Relaxed structures from a DFT study of the reaction Rh(cod)(Cp)* → Rh(cyclo[CCH2CH2CHCHCH2CH2CH])(Cp)* + H* on Rh(211) precovered with 7.9 NH per nm²

They can include metastable forms and reference structures, such as a clean host or a free molecule. Learned potentials proposed many of the starting structures, and made any amorphous part.

A slab (H14N14Rh120), relaxed in rev-vdW-DF2 with the first 60 atoms held:
148
Lattice="13.4753 0 0 -2.6951 13.2031 0 0 0 30" pbc="T T F"
Rh 6.738 0 6
Rh -0.27 1.32 6
Rh 6.199 2.641 6
Rh -0.808 3.961 6
Rh 5.66 5.281 6
Rh -1.347 6.601 6
Rh 5.121 7.922 6
Rh -1.887 9.242 6
Rh 4.582 10.562 6
Rh -2.426 11.883 6
Rh 2.156 0.44 6.778
Rh 8.624 1.76 6.778
Rh 1.617 3.081 6.778
Rh 8.085 4.401 6.778
Rh 1.078 5.721 6.778
Rh 7.546 7.042 6.778
Rh 0.539 8.362 6.778
Rh 7.007 9.682 6.778
Rh 0 11.002 6.778
Rh 6.468 12.323 6.778
Rh 11.05 0.88 7.556
Rh 4.043 2.2 7.556
Rh 10.511 3.521 7.556
Rh 3.504 4.841 7.556
Rh 9.972 6.161 7.556
Rh 2.965 7.482 7.556
Rh 9.433 8.802 7.556
Rh 2.426 10.122 7.556
Rh 8.894 11.443 7.556
Rh 1.887 12.763 7.556
Rh 0 0 8.334
Rh 6.468 1.32 8.334
Rh -0.539 2.641 8.334
Rh 5.929 3.961 8.334
Rh -1.078 5.281 8.334
Rh 5.39 6.601 8.334
Rh -1.617 7.922 8.334
Rh 4.851 9.242 8.334
Rh -2.156 10.562 8.334
Rh 4.312 11.883 8.334
Rh 8.894 0.44 9.112
Rh 1.887 1.76 9.112
Rh 8.355 3.081 9.112
Rh 1.347 4.401 9.112
Rh 7.816 5.721 9.112
Rh 0.808 7.042 9.112
Rh 7.277 8.362 9.112
Rh 0.27 9.682 9.112
Rh 6.738 11.002 9.112
Rh -0.269 12.323 9.112
Rh 4.312 0.88 9.89
Rh 10.78 2.2 9.89
Rh 3.773 3.521 9.89
Rh 10.241 4.841 9.89
Rh 3.234 6.161 9.89
Rh 9.702 7.482 9.89
Rh 2.695 8.802 9.89
Rh 9.163 10.122 9.89
Rh 2.156 11.443 9.89
Rh 8.624 12.763 9.89
Rh 6.733 0.003 10.643
Rh -0.792 3.965 10.616
Rh 11.586 9.239 10.626
Rh 13.191 1.323 10.664
Rh 6.179 2.641 10.683
Rh 5.642 5.273 10.653
Rh 12.114 6.601 10.661
Rh 5.099 7.913 10.681
Rh 4.569 10.568 10.672
Rh 11.038 11.882 10.664
Rh 2.15 0.439 11.386
Rh 8.611 1.758 11.406
Rh 8.073 4.411 11.413
Rh 1.057 5.723 11.428
Rh 7.508 7.035 11.426
Rh 0.519 8.358 11.431
Rh 6.999 9.683 11.391
Rh -0.026 11.002 11.406
Rh 1.596 3.057 11.452
Rh 6.445 12.3 11.462
Rh 9.99 6.17 12.14
Rh 11.066 0.871 12.167
Rh 4.007 2.195 12.18
Rh 10.493 3.526 12.167
Rh 3.482 4.832 12.154
Rh 2.954 7.486 12.192
Rh 9.394 8.793 12.181
Rh 2.434 10.116 12.159
Rh 8.887 11.447 12.182
Rh 1.856 12.764 12.18
Rh 12.911 2.675 13.005
Rh -1.071 5.29 13.043
Rh 11.854 7.917 13.039
Rh 11.323 10.511 13
Rh 4.298 11.922 13.021
Rh 6.488 1.308 13.134
Rh 5.361 6.564 13.067
Rh 4.771 9.225 13.071
Rh 10.709 13.183 13.054
Rh 5.879 3.967 13.171
Rh 8.955 0.454 13.745
Rh 1.327 4.397 13.737
Rh 7.893 5.789 13.749
Rh 0.277 9.729 13.726
Rh -0.311 12.307 13.747
Rh 8.444 3.134 13.75
Rh 0.761 7.04 13.754
Rh 7.253 8.356 13.756
Rh 1.818 1.741 13.883
Rh 6.667 10.981 13.936
N 6.717 2.739 14.486
Rh 9.216 10.124 14.533
Rh 2.169 11.463 14.531
Rh 4.305 0.824 14.557
Rh 10.812 2.268 14.552
N 12.075 3.877 14.6
Rh 10.275 4.858 14.574
N 5.102 5.244 14.62
Rh 9.728 7.519 14.575
Rh 2.629 8.829 14.613
N 10.99 9.117 14.611
Rh 8.6 12.785 14.601
N 3.416 13.031 14.648
N 0.987 0.117 14.683
Rh 3.733 3.562 14.747
Rh 3.206 6.152 14.724
N 5.845 9.344 14.696
H 6.365 2.636 15.45
H -0.781 3.98 15.413
H 5.705 5.372 15.442
N 8.904 5.965 15.449
N 1.774 7.278 15.434
H -1.871 9.267 15.421
N 1.253 10.014 15.443
N 9.939 0.779 15.451
N 3.015 1.903 15.502
N 2.222 4.594 15.503
N 7.915 11.178 15.513
H 4.034 13.135 15.463
H 0.632 0.011 15.644
H 5.493 9.221 15.654
H 9.539 0.721 16.396
H 2.585 1.778 16.426
H 1.818 4.529 16.447
H 8.55 5.898 16.409
H 1.368 7.197 16.374
H 0.847 9.968 16.385
H 7.562 11.058 16.471
